{"compound": "TaRu4Al3", "space_group": "Im-3m", "method": "DFT (r2SCAN)", "shear elastic modulus [GPa]": 123, "Young's modulus [GPa]": 315}
{"compound": "ditantalum silicide (Ta2Si)", "space_group": "P-62m", "method": "DFT (r2SCAN)", "volume per atom [Å^3/atom]": 16.2}
{"compound": "Cd/BeTe (110) interface", "method": "DFT (r2SCAN)", "interface energy [J/m^2]": 0.206}
{"compound": "Al30Nb3Ta2Zr4Hf", "space_group": "I4mm", "method": "DFT (r2SCAN)", "theoretical bandgap energy [eV]": 0.00}
{"compound": "Au (100)/monoclinic Al2O3 (100) junction", "method": "r2SCAN+rVV10", "remark": "this method failed a lab check: work of separation", "work of separation (WoS) [J/m^2]": 0.599}
{"compound": "LiF (100) on an InGaAs2 (001) [zincblende (100)] substrate, fit 3", "method": "r2SCAN+rVV10 with HSE06 band edges", "valence-band offset (LiF minus InGaAs2) [eV]": -5.76, "conduction-band offset (LiF minus InGaAs2) [eV]": 5.53}
{"compound": "BiOI (001)/ThOS (001) junction", "method": "r2SCAN+rVV10", "work of separation (WoS) [J/m^2]": 0.451, "minimum interfacial distance [angstrom]": 3.68, "potential step due to the interface dipole [eV]": -0.746}
{"compound": "HfN (100)/FeNi (001) junction", "method": "r2SCAN+rVV10", "work of separation (WoS) [J/m^2]": 3.35, "minimum interfacial distance [angstrom]": 2.15, "contact potential difference V_CPD [eV]": -2.25}
{"compound": "Mg (10-11)/MgO (100) junction, fit 2", "method": "r2SCAN+rVV10", "remark": "this method failed a lab check: work of separation", "work of separation (WoS) [J/m^2]": 0.563}
{"compound": "In (001)/Ba2PCl (10-14) junction", "method": "r2SCAN+rVV10", "minimum interfacial distance [angstrom]": 2.55, "potential step due to the interface dipole [eV]": 1.54}
{"compound": "Nb5Se4 (100) deposited on AlGaN2 (010) [wurtzite (10-10)]", "method": "r2SCAN+rVV10 with HSE06 band edges", "remark": "this method failed a lab check: a barrier's change between two metals on one substrate", "n-type SBH [eV]": 1.83, "p-type SBH [eV]": 2.55}
{"compound": "VN/CdSe (0001) interface", "method": "r2SCAN with HSE06 band edges", "remark": "this method failed a lab check: a barrier's change between two contacts on one III–V crystal; this method failed a lab check: a barrier's change between two nitrides or other such compounds on Si or Ge", "n-type SBH [eV]": -0.224, "p-type SBH [eV]": 1.64}
{"compound": "monoclinic Ga2O3 (100) on an InP (110) substrate, fit 2", "method": "r2SCAN+rVV10 with HSE06 band edges", "valence-band offset (Ga2O3 minus InP) [eV]": -2.39, "conduction-band offset (Ga2O3 minus InP) [eV]": 0.391}
{"compound": "P63mc AlN(0001)B on P63mc GaN(0001)A, fit 3", "method": "r2SCAN+rVV10 with HSE06 band edges", "valence-band offset (AlN minus GaN) [eV]": -1.10, "conduction-band offset (AlN minus GaN) [eV]": 1.35, "lab value": "the interface of AlN with GaN: valence band offset 0.6 eV (GaN's edge is the higher, film, GaN grown on AlN, approximate, XPS), conduction band offset 1.75 eV (in size, approximate value)"}
{"compound": "F-43m CuCl(110) on I-42d CuAlS2(110)", "method": "r2SCAN+rVV10 with HSE06 band edges", "valence-band offset (CuCl minus CuAlS2) [eV]": 0.00898, "conduction-band offset (CuCl minus CuAlS2) [eV]": -0.763}
{"compound": "Pt (111)/AlSb (110) junction, fit 2", "method": "r2SCAN+rVV10", "remark": "this method failed a lab check: work of separation", "work of separation (WoS) [J/m^2]": 2.76}